| formula | symmetry | case | method | net magnetic moment [μB/atom] |
|---|---|---|---|---|
| HfAgNiCu | Pmmm | on the lattice of HfRhNiCu | r²SCAN+rVV10 | 0.00 |